Within DFT-PBEsol, ordered In0.125Ga0.75Al0.125N in Pm, monoclinic is found to have an atomic volume of 11.7 A^3/atom. Within revPBE, face-centered cubic Pd is found to have an average DOS within approximately ±0.2 eV of the Fermi level of 2.189 states/eV per atom and a mean Fermi velocity ⟨vF⟩ of 2.865 10⁵ m/s. P2O3 in Fd-3m, cubic was studied in SevenNet-l3i5+D3(BJ) (machine-learned potential), where its polycrystalline P-wave velocity equals 2.488 km s⁻¹, its aggregate shear-wave velocity VS equals 1.407 km s⁻¹ and its elastic Debye temperature θD equals 180.6 K. the nickel tin oxide NiSnO3 in R3c, rhombohedral was studied in DFT-PBEsol, where its total magnetic moment per atom equals 0.00 μ_B/atom. Within DFT-HSE06, rhombohedral BaTiO3 is found to have a theoretical energy band gap of 4.02 eV. In the lab, BaTiO3 (tetragonal, P4mm) shows a band gap of 3.3 eV. CuIO3 in P63 was studied in MACE-MPA-0 (machine-learned potential) (remark: doubtful: it relaxed to a cell whose proportions differ from the given one's by over 8%), where its elastic stiffness coefficient c44 equals 9.10 GPa, its ν_VRH equals 0.354, its polycrystalline P-wave velocity equals 2.753 km s⁻¹, its aggregate shear-wave velocity VS equals 1.308 km s⁻¹ and its elastic Debye temperature θD equals 174.8 K. Within DFT-PBEsol, AgCu in P4/mmm (+1.5% uniaxial strain along [001]) is found to have an average DOS within approximately ±0.2 eV of the Fermi level of 0.280 states/eV per atom and a mean Fermi velocity ⟨vF⟩ of 10.07 10⁵ m/s. ordered Mg0.75Zn0.25Se in P-6m2, hexagonal was studied in MACE-MPA-0 (machine-learned potential), where its elastic stiffness coefficient c44 equals 28.87 GPa. ordered Mg0.75Zn0.25O in P-6m2, hexagonal was studied in PW91, where its heat of formation equals -2.39 eV/atom. Within DFT (LDA), ordered Hf0.5Zr0.5S0.75Se1.25 in P3m1, trigonal (ε_biax = +2% in the (0001) plane) (remark: doubtful: the gap is so narrow that the bands may be inverted) is found to have a harmonic average of the effective mass of holes over crystal directions of 0.495 m0. Within DFT-PBE, a sheet of Sn5S9Se is found to have a harmonic average of the effective mass of holes over crystal directions of 0.433 m0. Within DFT-r2SCAN, Ru4CoNiAl6 in Cmmm is found to have a highest spin moment of any atom of 0.848 Bohr magnetons. ordered PbGe0.5Si0.5O4 in Pmmm, orthorhombic was studied in revPBE (remark: doubtful: it includes the strain energy of another functional's geometry), where its heat of formation equals -1.12 eV/atom. Within DFT-PBEsol, a freestanding sheet of lead titanium bromide PbTiBr6 (uniaxial strain of +1.6% parallel to the shortest primitive vector) is found to have an IP of 6.67 eV. ordered Cd0.5Zn0.5In2O4 in F-43m, cubic (uniaxial ε_[001] = +1.5%, ε⊥ = 0) was studied in DFT-PBE, where its theoretical energy band gap equals 0.91 eV. Within DFT-r2SCAN, the gold antimonide AuSb4 in C2/c, monoclinic is found to have a crystal density of 8.149 g/cm^3, an average nearest-neighbor distance ⟨dNN⟩ of 2.799 Å, a lattice parameter along the a axis of 6.496 Å, a unit-cell parameter b of 12.44 Å, a c-axis lattice parameter of 6.995 Å and an interaxial angle β in the conventional cell of 99.60 deg.